DFT results

At the r²SCAN+rVV10 level, a shorted capacitor of wurtzite AlN (0001) between Ta(111) electrodes (8 cation planes thick, bcc Ta strained to fit the film, abrupt single-domain model, planes counted from the interface that the polarization points away from) (remark: not checked against measurements; an electrode reconstructed) shows an out-of-plane polar cation-anion offset in cation plane 7 of 0.59 Å and an out-of-plane polar cation-anion offset in cation plane 8 of 0.63 Å. At the r²SCAN+rVV10 level, a short-circuited ZrN(111)/Al0.75Sc0.25N(0001)/ZrN(111) capacitor with a wurtzite film and N-terminated electrodes (8 cation planes thick, ordered alloy with zigzag chains of the rarer cation, rock-salt ZrN strained to fit the film, single domain, planes counted from the interface that the polarization points away from) (remark: not checked against measurements; an electrode reconstructed; an interface reacted) shows an out-of-plane polar cation-anion offset in cation plane 7 of 0.52 Å and an out-of-plane polar cation-anion offset in cation plane 8 of 0.53 Å. According to r²SCAN+rVV10, a shorted capacitor of tetragonal (P4mm) BaTiO3 (001) between Ru-ended RuAl(001) electrodes (17 cation planes thick, ending in TiO2, CsCl-type RuAl strained to fit the film, abrupt single-domain model, planes counted from the interface that the polarization points away from) (remark: not checked against measurements; the electrode is strained by up to 5.9%) has an out-of-plane polar cation-anion offset in cation plane 7 of 0.11 Å, an out-of-plane polar cation-anion offset in cation plane 8 of 0.09 Å, an out-of-plane polar cation-anion offset in cation plane 9 of 0.11 Å, an out-of-plane polar cation-anion offset in cation plane 10 of 0.09 Å, an out-of-plane polar cation-anion offset in cation plane 11 of 0.11 Å and an out-of-plane polar cation-anion offset in cation plane 12 of 0.09 Å. At the r²SCAN+rVV10 level, ferroelectric t-BaTiO3(001) (P4mm) between (001)-oriented rhodium plates with no voltage across them (17 cation planes thick, ending in BaO, fcc Rh strained to fit the film, abrupt single-domain model, planes counted from the interface that the polarization points away from) (remark: not checked against measurements) shows an out-of-plane polar cation-anion offset in cation plane 7 of 0.15 Å, an out-of-plane polar cation-anion offset in cation plane 8 of 0.15 Å, an out-of-plane polar cation-anion offset in cation plane 9 of 0.15 Å, an out-of-plane polar cation-anion offset in cation plane 10 of 0.15 Å, an out-of-plane polar cation-anion offset in cation plane 11 of 0.15 Å and an out-of-plane polar cation-anion offset in cation plane 12 of 0.15 Å. According to r²SCAN+rVV10, a short-circuited TaC(111)/Al0.67Sc0.33N(0001)/TaC(111) capacitor with a wurtzite film and Ta-terminated electrodes (8 cation layers, cation-ordered alloy with the minority species in zigzag chains, rocksalt-structured TaC strained into lattice match with the film, sharp-interface monodomain model, layers indexed from the interface at the tail of P) (remark: not checked against measurements) has an out-of-plane polar cation-anion offset in cation plane 7 of 0.44 Å and an out-of-plane polar cation-anion offset in cation plane 8 of 0.41 Å. At the r²SCAN+rVV10 level, ferroelectric t-BaTiO3(001) (P4mm) between (001)-oriented iridium plates with no voltage across them (16 cation planes thick, ending in TiO2 below and BaO above, fcc Ir strained to fit the film, abrupt single-domain model, polarized toward the top interface, planes counted from the interface that the polarization points away from) (remark: not checked against measurements) shows an out-of-plane polar cation-anion offset in cation plane 7 of 0.16 Å, an out-of-plane polar cation-anion offset in cation plane 8 of 0.15 Å, an out-of-plane polar cation-anion offset in cation plane 9 of 0.16 Å, an out-of-plane polar cation-anion offset in cation plane 10 of 0.15 Å, an out-of-plane polar cation-anion offset in cation plane 11 of 0.16 Å and an out-of-plane polar cation-anion offset in cation plane 12 of 0.15 Å. According to r²SCAN+rVV10, a shorted capacitor of tetragonal (P4mm) PbTiO3 (001) between IrO2-ended SrIrO3(001) electrodes (17 cation planes thick, ending in PbO, cubic perovskite SrIrO3 strained to fit the film, abrupt single-domain model, planes counted from the interface that the polarization points away from) (remark: not checked against measurements) has an out-of-plane polar cation-anion offset in cation plane 7 of 0.36 Å, an out-of-plane polar cation-anion offset in cation plane 8 of 0.28 Å, an out-of-plane polar cation-anion offset in cation plane 9 of 0.36 Å, an out-of-plane polar cation-anion offset in cation plane 10 of 0.28 Å, an out-of-plane polar cation-anion offset in cation plane 11 of 0.36 Å and an out-of-plane polar cation-anion offset in cation plane 12 of 0.28 Å. At the r²SCAN+rVV10 level, a P4mm BaTiO3(001) slab between two RuO2-terminated SrRuO3(001) electrodes held at the same potential (9 cation planes thick, ending in BaO, cubic perovskite SrRuO3 strained to fit the film, abrupt single-domain model, polarity named as it started, planes counted from the interface that the polarization points away from) (remark: not checked against measurements; the film lost most of its polarization as it relaxed) shows an out-of-plane polar cation-anion offset in cation plane 7 of 0.01 Å, an out-of-plane polar cation-anion offset in cation plane 8 of 0.00 Å and an out-of-plane polar cation-anion offset in cation plane 9 of 0.04 Å. At the r²SCAN+rVV10 level, ferroelectric t-KNbO3(001) (P4mm) between (001)-oriented aluminum plates with no voltage across them (17 cation planes thick, ending in KO, fcc Al strained to fit the film, abrupt single-domain model, planes counted from the interface that the polarization points away from) (remark: not checked against measurements; an electrode reconstructed) shows an out-of-plane polar cation-anion offset in cation plane 7 of 0.06 Å, an out-of-plane polar cation-anion offset in cation plane 8 of 0.10 Å, an out-of-plane polar cation-anion offset in cation plane 9 of 0.06 Å, an out-of-plane polar cation-anion offset in cation plane 10 of 0.08 Å, an out-of-plane polar cation-anion offset in cation plane 11 of 0.04 Å and an out-of-plane polar cation-anion offset in cation plane 12 of 0.03 Å. At the r²SCAN+rVV10 level, a parallel-plate capacitor of wurtzite-type AlN(0001) with both Ir(110) plates grounded (thickness 8 cation planes, fcc-Ir strained in plane to the ferroelectric, atomically sharp interfaces, monodomain, plane index increasing along P) (remark: not checked against measurements) shows an out-of-plane polar cation-anion offset in cation plane 7 of 0.58 Å and an out-of-plane polar cation-anion offset in cation plane 8 of 0.63 Å. According to r²SCAN+rVV10, a short-circuited IrO2(101)/AlN(0001)/IrO2(101) capacitor with a wurtzite film and O-terminated electrodes (8 cation planes thick, rutile IrO2 strained to fit the film, single domain, polarized from bottom to top, with one N moved from the film's outermost layer into the electrode at the top interface, one per 50 Å², neutral cell, planes counted from the interface that the polarization points away from) (remark: not checked against measurements; an electrode reconstructed; the vacancy moved or changed its form; the defect is spread over several sites) has an out-of-plane polar cation-anion offset in cation plane 7 of 0.55 Å and an out-of-plane polar cation-anion offset in cation plane 8 of 0.74 Å. According to r²SCAN+rVV10, ferroelectric t-PbTiO3(001) (P4mm) between (001)-oriented aluminum plates with no voltage across them (17 cation planes thick, ending in TiO2, fcc Al strained to fit the film, abrupt single-domain model, planes counted from the interface that the polarization points away from) (remark: not checked against measurements) has an out-of-plane polar cation-anion offset in cation plane 7 of 0.32 Å, an out-of-plane polar cation-anion offset in cation plane 8 of 0.43 Å, an out-of-plane polar cation-anion offset in cation plane 9 of 0.32 Å, an out-of-plane polar cation-anion offset in cation plane 10 of 0.41 Å, an out-of-plane polar cation-anion offset in cation plane 11 of 0.31 Å and an out-of-plane polar cation-anion offset in cation plane 12 of 0.39 Å. According to r²SCAN+rVV10, a short-circuited CoSi2(111)/Al0.75Sc0.25N(0001)/CoSi2(111) capacitor with a wurtzite film and Si-terminated electrodes (8 cation planes thick, ordered alloy with zigzag chains of the rarer cation, fluorite-type CoSi2 strained to fit the film, abrupt single-domain model, planes counted from the interface that the polarization points away from) (remark: not checked against measurements; an electrode reconstructed) has an out-of-plane polar cation-anion offset in cation plane 7 of 0.56 Å and an out-of-plane polar cation-anion offset in cation plane 8 of 0.61 Å. At the r²SCAN+rVV10 level, ferroelectric t-PbTiO3(001) (P4mm) between (001)-oriented platinum plates with no voltage across them (17 cation planes thick, ending in TiO2, at -1% biaxial strain, fcc Pt strained to fit the film, abrupt single-domain model, planes counted from the interface that the polarization points away from) (remark: not checked against measurements) shows an out-of-plane polar cation-anion offset in cation plane 7 of 0.40 Å, an out-of-plane polar cation-anion offset in cation plane 8 of 0.55 Å, an out-of-plane polar cation-anion offset in cation plane 9 of 0.39 Å, an out-of-plane polar cation-anion offset in cation plane 10 of 0.55 Å, an out-of-plane polar cation-anion offset in cation plane 11 of 0.39 Å and an out-of-plane polar cation-anion offset in cation plane 12 of 0.55 Å. At the r²SCAN+rVV10 level, a P4mm PbTiO3(001) slab between two RuO2-terminated SrRuO3(001) electrodes held at the same potential (17 cation planes thick, ending in PbO, cubic perovskite SrRuO3 strained to fit the film, abrupt single-domain model, with Ba in place of all the outermost cations at its top interface, polarized toward the top interface, planes counted from the interface that the polarization points away from) (remark: not checked against measurements) shows an out-of-plane polar cation-anion offset in cation plane 7 of 0.21 Å, an out-of-plane polar cation-anion offset in cation plane 8 of 0.18 Å, an out-of-plane polar cation-anion offset in cation plane 9 of 0.21 Å, an out-of-plane polar cation-anion offset in cation plane 10 of 0.18 Å, an out-of-plane polar cation-anion offset in cation plane 11 of 0.21 Å and an out-of-plane polar cation-anion offset in cation plane 12 of 0.18 Å. At the r²SCAN+rVV10 level, FE KNbO3 (tetragonal, P4mm, (001) orientation) contacted on both sides by VN(001) electrodes shorted together (17 cation planes thick, ending in KO, rock-salt VN strained to fit the film, abrupt single-domain model, polarity named as it started, planes counted from the interface that the polarization points away from) (remark: not checked against measurements; the film lost most of its polarization as it relaxed) shows an out-of-plane polar cation-anion offset in cation plane 7 of 0.07 Å, an out-of-plane polar cation-anion offset in cation plane 8 of 0.07 Å, an out-of-plane polar cation-anion offset in cation plane 9 of 0.02 Å, an out-of-plane polar cation-anion offset in cation plane 10 of -0.02 Å, an out-of-plane polar cation-anion offset in cation plane 11 of -0.04 Å and an out-of-plane polar cation-anion offset in cation plane 12 of -0.11 Å. According to r²SCAN+rVV10, a shorted capacitor of wurtzite Al0.67Sc0.33N (0001) on Pt(111) and under Ti-ended TiN(111) (8 cation planes thick, ordered alloy with zigzag chains of the rarer cation, fcc Pt and rock-salt TiN strained to fit the film, abrupt single-domain model, polarized away from the top interface, planes counted from the interface that the polarization points away from) (remark: not checked against measurements; the top electrode is strained by up to 5.6%) has an out-of-plane polar cation-anion offset in cation plane 7 of 0.55 Å and an out-of-plane polar cation-anion offset in cation plane 8 of 0.60 Å. At the r²SCAN+rVV10 level, FE BaTiO3 (tetragonal, P4mm, (001) orientation) contacted on both sides by TiC(001) electrodes shorted together (16 cation planes thick, ending in TiO2 below and BaO above, rock-salt TiC strained to fit the film, abrupt single-domain model, polarized toward the top interface, planes counted from the interface that the polarization points away from) (remark: not checked against measurements; the electrode is strained by up to 8.2%) shows an out-of-plane polar cation-anion offset in cation plane 7 of 0.12 Å, an out-of-plane polar cation-anion offset in cation plane 8 of 0.10 Å, an out-of-plane polar cation-anion offset in cation plane 9 of 0.12 Å, an out-of-plane polar cation-anion offset in cation plane 10 of 0.10 Å, an out-of-plane polar cation-anion offset in cation plane 11 of 0.12 Å and an out-of-plane polar cation-anion offset in cation plane 12 of 0.10 Å. According to r²SCAN+rVV10, a shorted capacitor of wurtzite AlN (0001) between Pt(111) electrodes (12 cation planes thick, fcc Pt strained to fit the film, abrupt single-domain model, planes counted from the interface that the polarization points away from) (remark: not checked against measurements; an electrode reconstructed) has an out-of-plane polar cation-anion offset in cation plane 7 of 0.59 Å, an out-of-plane polar cation-anion offset in cation plane 8 of 0.59 Å, an out-of-plane polar cation-anion offset in cation plane 9 of 0.59 Å, an out-of-plane polar cation-anion offset in cation plane 10 of 0.59 Å, an out-of-plane polar cation-anion offset in cation plane 11 of 0.59 Å and an out-of-plane polar cation-anion offset in cation plane 12 of 0.62 Å. At the r²SCAN+rVV10 level, a short-circuited NiSi2(111)/Al0.67Sc0.33N(0001)/NiSi2(111) capacitor with a wurtzite film and Si-terminated electrodes (8 cation planes thick, ordered alloy with zigzag chains of the rarer cation, fluorite-type NiSi2 strained to fit the film, abrupt single-domain model, polarized from bottom to top, with one N moved from the film's outermost layer into the electrode at the bottom interface, one per 83 Å², neutral cell, planes counted from the interface that the polarization points away from) (remark: not checked against measurements; an electrode reconstructed; the defect is spread over several sites) shows an out-of-plane polar cation-anion offset in cation plane 7 of 0.50 Å and an out-of-plane polar cation-anion offset in cation plane 8 of 0.55 Å. According to r²SCAN+rVV10, a metal–ferroelectric–metal stack (P4mm PbTiO3 (001) film, CoAl (001) electrodes with Co termination, short-circuited) (film: 17 cation layers, termination: PbO, electrodes: CoAl (CsCl prototype) strained to the film, model: abrupt single-domain, layer order: interface to interface in the direction of P) (remark: not checked against measurements) has an out-of-plane polar cation-anion offset in cation plane 7 of 0.41 Å, an out-of-plane polar cation-anion offset in cation plane 8 of 0.31 Å, an out-of-plane polar cation-anion offset in cation plane 9 of 0.41 Å, an out-of-plane polar cation-anion offset in cation plane 10 of 0.31 Å, an out-of-plane polar cation-anion offset in cation plane 11 of 0.41 Å and an out-of-plane polar cation-anion offset in cation plane 12 of 0.31 Å. At the r²SCAN+rVV10 level, a shorted capacitor of wurtzite Al0.67Sc0.33N (0001) between SrO-ended SrIrO3(001) electrodes (8 cation planes thick, ordered alloy with zigzag chains of the rarer cation, cubic perovskite SrIrO3 strained to fit the film, single domain, polarity named as it started, planes counted from the interface that the polarization points away from) (remark: not checked against measurements; the electrode is strained by up to 5.1%; the film didn't stay uniform, so its phase and any polarization are only the starting ones; an electrode reconstructed; an interface reacted) shows an out-of-plane polar cation-anion offset in cation plane 7 of 0.40 Å and an out-of-plane polar cation-anion offset in cation plane 8 of 0.34 Å. According to r²SCAN+rVV10, a parallel-plate capacitor of wurtzite-type AlN(0001) with both Cu(001) plates grounded (thickness 8 cation planes, fcc-Cu strained in plane to the ferroelectric, atomically sharp interfaces, monodomain, plane index increasing along P) (remark: not checked against measurements; the electrode is strained by up to 6.4%) has an out-of-plane polar cation-anion offset in cation plane 7 of 0.57 Å and an out-of-plane polar cation-anion offset in cation plane 8 of 0.62 Å. According to r²SCAN+rVV10, (001)-oriented polar orthorhombic Hf0.5Zr0.5O2 (space group Pca2_1) between short-circuited (110)-oriented molybdenum electrodes (8 cation planes thick, ordered alloy, bcc Mo strained to fit the film, abrupt single-domain model, polarization counted from cubic fluorite, with Nb in place of all the outermost cations and 1/2 O added for each outermost cation at its top interface, polarized away from the top interface, planes counted from the interface that the polarization points away from) (remark: not checked against measurements) has an out-of-plane polar cation-anion offset in cation plane 7 of 0.26 Å. According to r²SCAN+rVV10, ferroelectric t-PbTiO3(001) (P4mm) between (001)-oriented copper plates with no voltage across them (17 cation planes thick, ending in PbO, fcc Cu strained to fit the film, abrupt single-domain model, planes counted from the interface that the polarization points away from) (remark: not checked against measurements; the electrode is strained by up to 8.7%) has an out-of-plane polar cation-anion offset in cation plane 7 of 0.37 Å, an out-of-plane polar cation-anion offset in cation plane 8 of 0.28 Å, an out-of-plane polar cation-anion offset in cation plane 9 of 0.37 Å, an out-of-plane polar cation-anion offset in cation plane 10 of 0.28 Å, an out-of-plane polar cation-anion offset in cation plane 11 of 0.37 Å and an out-of-plane polar cation-anion offset in cation plane 12 of 0.28 Å. At the r²SCAN+rVV10 level, a short-circuited ZrN(111)/Al0.67Sc0.33N(0001)/ZrN(111) capacitor with a wurtzite film and N-terminated electrodes (8 cation layers, cation-ordered alloy with the minority species in zigzag chains, rocksalt-structured ZrN strained into lattice match with the film, sharp-interface monodomain model, layers indexed from the interface at the tail of P) (remark: not checked against measurements; an electrode reconstructed) shows an out-of-plane polar cation-anion offset in cation plane 7 of 0.46 Å and an out-of-plane polar cation-anion offset in cation plane 8 of 0.47 Å. At the r²SCAN+rVV10 level, ferroelectric t-BaTiO3(001) (P4mm) between (001)-oriented platinum plates with no voltage across them (9 cation planes thick, ending in BaO, fcc Pt strained to fit the film, abrupt single-domain model, planes counted from the interface that the polarization points away from) (remark: not checked against measurements) shows an out-of-plane polar cation-anion offset in cation plane 7 of 0.17 Å, an out-of-plane polar cation-anion offset in cation plane 8 of 0.16 Å and an out-of-plane polar cation-anion offset in cation plane 9 of 0.20 Å. According to r²SCAN+rVV10, a short-circuited HfN(111)/AlN(0001)/HfN(111) capacitor with a wurtzite film and N-terminated electrodes (8 cation layers, rock-salt HfN strained to match the film, abrupt interfaces, single domain, layers numbered along the polarization direction) (remark: not checked against measurements) has an out-of-plane polar cation-anion offset in cation plane 7 of 0.61 Å and an out-of-plane polar cation-anion offset in cation plane 8 of 0.61 Å. According to r²SCAN+rVV10, a parallel-plate capacitor of wurtzite-type Al0.67Sc0.33N(0001) with both Ir(111) plates grounded (8-cation-layer monodomain film, minority cations ordered in zigzag chains, sharp interfaces, fcc Ir electrodes strained to the film lattice, layer index increasing in the direction of the polarization) (remark: not checked against measurements) has an out-of-plane polar cation-anion offset in cation plane 7 of 0.53 Å and an out-of-plane polar cation-anion offset in cation plane 8 of 0.55 Å. According to r²SCAN+rVV10, ferroelectric t-KNbO3(001) (P4mm) between (001)-oriented silver plates with no voltage across them (16 cation planes thick, ending in NbO2 below and KO above, fcc Ag strained to fit the film, abrupt single-domain model, polarized toward the top interface, reached by spontaneous reversal from the opposite polarity, planes counted from the interface that the polarization points away from) (remark: not checked against measurements) has an out-of-plane polar cation-anion offset in cation plane 7 of 0.20 Å, an out-of-plane polar cation-anion offset in cation plane 8 of 0.15 Å, an out-of-plane polar cation-anion offset in cation plane 9 of 0.20 Å, an out-of-plane polar cation-anion offset in cation plane 10 of 0.15 Å, an out-of-plane polar cation-anion offset in cation plane 11 of 0.20 Å and an out-of-plane polar cation-anion offset in cation plane 12 of 0.15 Å. At the r²SCAN+rVV10 level, a short-circuited Ru(0001)/wurtzite GaN(0001)/Ru(0001) capacitor (8 cation planes thick, hcp Ru strained to fit the film, abrupt single-domain model, planes counted from the interface that the polarization points away from) (remark: not checked against measurements) shows an out-of-plane polar cation-anion offset in cation plane 7 of 0.64 Å and an out-of-plane polar cation-anion offset in cation plane 8 of 0.70 Å. According to r²SCAN+rVV10, a short-circuited TiN(001)/wurtzite Al0.67Sc0.33N(0001)/TiN(001) capacitor (8 cation layers, cation-ordered alloy with the minority species in zigzag chains, rocksalt-structured TiN strained into lattice match with the film, sharp-interface monodomain model, layers indexed from the interface at the tail of P) (remark: not checked against measurements; the electrode is strained by up to 5.6%) has an out-of-plane polar cation-anion offset in cation plane 7 of 0.45 Å and an out-of-plane polar cation-anion offset in cation plane 8 of 0.45 Å.